CsNa2Bi (Fm-3m, cubic) by DFT (PBEsol) → mass density 4.805 g/cm3, mean nearest-neighbor separation 3.518 Å, unit-cell edge length a 8.124 Å, ⟨d⟩ from the Bi site to its 8 NNs 3.518 Å
SiSeS (P4/mbm, tetragonal) by HSE06 hybrid DFT → cell volume per atom 19.3 Å3/atom
ScGa2Al4P7 (Imm2, orthorhombic) by PET-OMAD-S (machine-learned potential) → formation energy from the elements -0.55 eV atom⁻¹
Co5Cu7 (Cmmm, orthorhombic) by HSE12s (remark: doubtful) → cell volume per atom 12.6 Å3/atom
Sn2S2SeTe (Cm, monoclinic) by r²SCAN+rVV10 → formation energy from the elements -0.38 eV atom⁻¹
Al3PAs2 (I-4m2, tetragonal) by r²SCAN+D3(BJ) → cell volume per atom 21.8 Å3/atom
Mg2Cd2ZnTe5 (Imm2, orthorhombic) by DFT (PBEsol) → incompressibility 41 GPa
CuS2C2O6F6 (P-1), -1.5% uniaxial strain along [010], other dimensions held by HSE06+D3(BJ) → magnetization M 0.06 μB per atom
Ti2Ni3Si4 (P-3m1, trigonal) by HSE06 hybrid DFT → calculated bandgap 0.00 eV
dolomite (CaMgC2O6), +0.8% uniaxial strain along [11-20] by DD-r²SCANH → calculated bandgap 9.76 eV
Ga2AlP3 (Cm, monoclinic), +2% biaxial strain in the (010) plane by GFN1-xTB (tight binding) → E_strain 7.696 meV atom⁻¹, avg. in-plane stress (+ = tension) 2.736 GPa
Sr4HgPb2 (R-3m, rhombohedral) by SevenNet-l3i5 (machine-learned potential) → Hill shear modulus 10.93 GPa, Young's modulus E in the Hill approximation 28.74 GPa, single-crystal elastic constant C11 40.82 GPa, single-crystal elastic constant C12 19.67 GPa, single-crystal elastic constant C13 17.53 GPa, single-crystal elastic constant C33 42.38 GPa
chalcopyrite silver gallium selenide (I-42d, tetragonal) by HSE06 hybrid DFT → calculated smallest valence-to-conduction band gap at the same k-point 1.419 eV, m_h* (harmonic average over directions) 0.309 m₀; vs experimental value: band gap 1.8 eV
Pb3SnSe3Te (Amm2, orthorhombic), -3% biaxial strain in the (001) plane, other dimensions held by GFN1-xTB (tight binding) → E_strain 33.66 meV atom⁻¹, avg. in-plane stress (+ = tension) -7.170 GPa
CrBrI2 (Ama2) by r²SCAN+rVV10 (remark: not the ground state) → unit-cell edge length a 6.478 Å, length of lattice vector b 6.928 Å, c lattice constant 11.84 Å, mass density 4.823 g/cm3, mean nearest-neighbor separation 2.625 Å, d_min(Cr–any atom) 2.531 Å
Ca2NiAu3Ga4 (P-4m2, tetragonal), +3.6% biaxial strain in the (100) plane by r2SCAN meta-GGA (remark: doubtful) → mean density of states in a window of roughly ±0.2 eV centred on E_F 0.478 states/eV per atom, E_strain 17.66 meV atom⁻¹
SrB2PtO6 (R-3, rhombohedral), -2.4% biaxial strain in the (0001) plane by mBJ → calculated bandgap 3.42 eV
MgCrO3 (Cmcm, orthorhombic) by SevenNet-0 (machine-learned potential) (remark: without LO-TO splitting) → top zone-centre optical mode 739 1/cm
WGe2 (P6222) by DFT (PBEsol) → mean density of states in a window of roughly ±0.2 eV centred on E_F 0.277 states/eV per atom
Ti2Ag3 (Cmcm, orthorhombic) by PET-OMat-S (machine-learned potential) (remark: without LO-TO splitting) → top zone-centre optical mode 211 1/cm
GaAl4BSb6 (P3m1, trigonal) by PET-OMAD-S (machine-learned potential) → cell volume per atom 27.1 Å3/atom
ScCuOS (R-3m, rhombohedral) by DFT (PBEsol) → m_h* (harmonic average over directions) 0.740 m₀
Ba2SrIn3Ge3H3 (R3), on the lattice of Ba2SrIn3Sn3H3 by HSE06 hybrid DFT → mean nearest-neighbor separation 2.374 Å, ⟨d⟩ from the Ge site to its 3 NNs 2.820 Å
Cd5SSeTe3 (R3m, rhombohedral) by r2SCAN meta-GGA → average electron effective mass 0.10 m₀